Computed values

[r²SCAN+rVV10] Ag2Bi2O3 (P2): heat of formation = -0.89 eV per atom
[HSE06] copper zirconate (Pnma): computed min. direct gap = 3.46 eV, bandgap calculated with spin–orbit coupling (SOC) = 3.36 eV
[r²SCAN] CuCo2Se3 (P-3m1): largest local moment = 1.86 μB, magnetic polarization J = 0.00 T, magnitude of the spin polarization at the Fermi level = 0.00 %, min(E_non-FM) − EFM = -150 meV per magnetic atom
[the learned potential PET-MAD, at its own relaxed structure and not DFT's] AuSi (Cmcm): V0 (MLIP-relaxed structure) = 19.22 Å3/atom, formation energy from a machine learning potential at its own optimized geometries = 0.107 eV per atom, machine-learned force field energy above the hull of competing phases at MLFF-optimised geometries = 109 meV/atom
[r²SCAN] Y2TiAl (Immm): heat of formation = -0.19 eV per atom
[r²SCAN+rVV10] AsTeCl (P63mc): heat of formation = -0.41 eV per atom
[r²SCAN] ScFeSi (Pnma), (101) slab: E_surf = 1.71 J/m²
[r²SCAN+U+rVV10] Mg2MnSnO6 (R-3): ρ_calc = 5.07 g/cm^3, E_hull (compound itself excluded from the hull) = 39 meV/atom
[DFT (HSE06)] CuHgO2 (C2/m), start: HSE06: Eg (HSE06 starting point for G₀W₀) = 2.50 eV
[r²SCAN] Ca4HfAs4 (Cc): computed electronic band gap = 1.45 eV
[r²SCAN+rVV10] InMo3S3 (P63/m), (31-40) slab: E_surf = 0.32 J/m²
[r²SCAN+rVV10] Sn2GeO4 (P-1): magnetic moment per atom = 0.00 μ_B/atom
[PBEsol] Sc2Fe3Si (P63/mmc): ρ_calc = 5.84 g/cm^3, E_hull (compound itself excluded from the hull) = -34 meV/atom, D(EF) = 0.51 per eV per atom
[HSE06] Cd2AlAsS2 (Imm2): computed min. direct gap = 2.16 eV
[r²SCAN] FeGa (P4/mmm), (211) slab: vacuum work function = 4.49 eV
[r²SCAN+rVV10] YHfSnN3 (P3m1): atomic volume = 15.7 Å3/atom
[r²SCAN] Ti9V2Co2NiC11 (P4/mmm) (remark: the magnetic order is undecided): magnetic moment per atom = 0.17 μ_B/atom
[r²SCAN+U] BaLaV2O6 (P42/mmc): heat of formation = -3.08 eV per atom
[r²SCAN] Ag2Mg2SiO5 (Ibam): atomic volume = 13.1 Å3/atom
[r²SCAN] sodium ferrite (R3), (2-1-13) slab (remark: may be polar): E_surf = 0.87 J/m²
[r²SCAN] Nb13V2O15 (P4/mmm): magnetic moment per atom = 0.00 μ_B/atom
[r²SCAN] LiLa2In3 (P6/mmm): largest local moment = 0.18 μB, magnetic polarization J = 0.06 T, magnitude of the spin polarization at the Fermi level = 3 %, min(E_non-FM) − EFM = 10 meV per magnetic atom
[HSE06] CsKSrSi4 (P213): computed electronic band gap = 2.31 eV
[derived from VASP (r²SCAN) and from the RPA on formation and cohesion (on r²SCAN's orbitals)] Si2BP (I-42d): absolute difference between the RPA and DFT formation energies = 0.02 eV per atom